Calculated properties

compound	system	method	remark	result
asymmetric 44.4° grain boundary (1 -11 5)/(-1 -1 1) (Σ21) in bcc W	-	r2SCAN + Landauer transport	this method missed its lab check; a form of nearly equal energy has another resistance	specific resistance 1.24 fΩ m²; mean electron reflection probability (incident from the (1 -11 5) grain) 51.5 %; mean electron reflection probability (incident from the (-1 -1 1) grain) 51.0 %; Landauer conductance per area 0.4135 ×10¹⁵ S/m²
a 5-atom Mn cluster on bare GaN(10-10)	unreacted with the surface	rev-vdW-DF2	the same calculation in r2SCAN+rVV10 missed its lab check	energy of the heaped or upright form less the flat-lying form 0.94 eV
aqueous cleavage of the B-O bond of [BF3-OH]⁻ by HF with H3O⁺	3 extra explicit H2O, [preassociated etchant] = 1 M, direct route, no adduct	LC-ωPBE-D3(BJ)/SMD//B3LYP-D4	this method missed its lab check	Gibbs energy of the reactant complex relative to the separated reactants (25 °C) 7.8 kJ/mol; Gibbs energy of the transition state relative to the separated reactants (B-F forms, B-O breaks and H transfer, 25 °C) 94.0 kJ/mol; Gibbs energy of the product complex relative to the separated reactants (25 °C) -14.2 kJ/mol
low-density non-crystalline InGaZnO4 (mass density 5.24 g/cm³)	In atom (bonded to 5 O; 3.52 Å from the defect) at an O vacancy holding one H (charge -1; as H on metal; the missing O was bonded to 2 In and 1 Ga; nearest metals Ga at 1.8 Å, In at 2.2 Å, In at 2.5 Å, Ga at 3.2 Å and In at 3.5 Å)	DFT-r2SCAN	such values missed their lab check, which had only other elements; a learned potential made the glass; metals trap two of the electrons, and in HSE06 such forms are almost never as stable as charge +1; includes a lasting rearrangement of the glass; the sign means little, as η is near 1	quadrupole coupling C_Q of ¹¹⁵In 169 MHz; field-gradient asymmetry η 0.90